Calculated properties

optB88-vdW//rev-vdW-DF2 gives the step in which adsorbed MoOF₄ and adsorbed Zn react to give adsorbed MoOF₃ and adsorbed ZnF on Mo(110) (remark: this method puts whole depositions too far uphill) an energy of reaction with all species adsorbed separately of -0.29 eV. ωB97M-V//ωB97X-D3(BJ) gives the gas-phase dissociation CHClBrI → CClBrI + H (remark: not checked against measurements) a bond strength (BDE, 0 K) of 3.93 eV. PBE0-D3(BJ)/SMD//B3LYP-D4 with 12 explicit outer waters gives the aqueous half-reaction [Cu(OH)3(H2O)2]⁻ + H⁺ + e⁻ ⇌ [Cu(OH)2]⁻ + 3 H2O (remark: the method's mean absolute error on like measurements is 0.19 V) an E⁰ vs. standard hydrogen electrode of 0.59 V. r²SCAN + Kubo-Greenwood on PBEsol geometries gives amorphous-phase Co₆₅Al₃₅ (melt-quenched, begun with parallel moments, atoms at rest) (remark: the same calculation in PBEsol missed its lab check on glasses; one sample is partly crystalline; this functional tends to overestimate metals' moments; a learned potential made the glass) a residual resistivity of one spin channel alone (spin parallel to the starting moments) of 120 μΩ cm and a residual resistivity of one spin channel alone (spin antiparallel to the starting moments) of 480 μΩ cm. RPBE on r²SCAN geometries predicts that Li migration by the interstitial mechanism in HfN (space group Fm-3m) (remark: not checked against measurements) has an Em (3D) of 1.45 eV and a dissolution energy of Li at the rate-limiting saddle point (reference: bulk lithium) of 6.04 eV. r²SCAN+rVV10 gives a full inhibitor layer of trimethoxy(propyl)silane (bound by Si(nPr)(OMe)3 + H* → SiC5H13O2* + CH4O) on hydroxylated monoclinic ZrO2(-111), with 4.5 bridging OH per nm² (1.33 nm² cell, 2.3 molecules per nm²) (remark: sensitive to the site) a highest occupied state of the slab referenced to the vacuum level of -6.00 eV and an E_CBM − E_vac of the slab of -1.71 eV. RPBE//r²SCAN+rVV10 gives the etch step (*O)3SiF + HF(g) → (*O)2SiF2 + *OH (HF breaking the Si-O back bond) on a-SiO₂ with 4.1 OH/nm² (four-coordinate silicon site, initial bond distances 1.58 Å to fluorine and 1.60, 1.61 and 1.63 Å to oxygen, 1.45 nm² cell) (remark: not checked against measurements; one patch of a glass that a learned potential made; one site of one small amorphous model; the reference surface relaxed to a lower form; the surface is metastable, as it has a lower form) an adsorption energy of the unreacted molecule (negative = exothermic) of -0.11 eV and an E(product) − E(separated reactants) of -1.24 eV. HSE06 gives a vacancy on the Al sublattice (V_{Al}) in sapphire (Al₂O₃) (charge 0, spin 3/2, about C3 symmetry, nucleus: Al with 6 O at 1.84 to 1.99 Å, 1.87 Å from the atom with the most spin, mean of 3 alike) (remark: the ground state is unsure; the isotropic part lacks core polarization) an aluminum-27 A-tensor principal value closest to zero of -5.77 MHz, an intermediate-magnitude principal component of A(²⁷Al) of -6.86 MHz and a largest-magnitude principal value of the ²⁷Al hyperfine tensor of -7.26 MHz. HSE06 predicts that the Σ = 3 [11̄0] (775̄)//(1̄ 1̄ 11) asymmetrical tilt boundary in NaCl-type MgO (remark: not checked against measurements; a lower structure may exist) has a GB energy of 2.477 J/m2. HSE06 on r²SCAN geometries predicts that AlN (space group P6₃mc) (wurtzite-type, compressed along [21̄1̄0] with transverse and shear stresses relaxed to zero) (remark: past the first instability in r2SCAN; on a coarse k-mesh that may miss the band edges) has an Eg at the highest stress reached with r2SCAN of 0.16 eV. ωB97M-V//r²SCAN+rVV10 predicts that the reaction Hf* + HCOOH(g) → Hf(HCOO)* + H* (on O) at a top Hf atom (originally bonded to 5 O) on bare a-HfO₂ slab (1.19 nm² surface cell) (remark: not checked against measurements; one patch of a glass that a learned potential made) has a ΔE_rxn for the ligand-uptake step of -2.93 eV. r2SCAN gives an O atom (bonded to 3 In and 1 Zn; 3.28 Å from the defect) at an O vacancy (charge +2; the missing O was bonded to 2 In and 1 Ga; nearest metals In at 2.4 Å, Ga at 2.5 Å, In at 2.6 Å, Ga at 3.2 Å and In at 3.4 Å) in amorphous InGaZnO4 of low density (5.24 g/cm³) (remark: not checked against measurements; a learned potential made the glass; without the cell's charged background, about 0.2 eV higher per unit of positive charge; with the core hole its sign may differ) a ΔEB(O 1s, initial state) with respect to the pristine-film O average of 0.64 eV and an initial-state O 1s core-level binding energy shift relative to the same atom in the defect-free structure of 0.18 eV.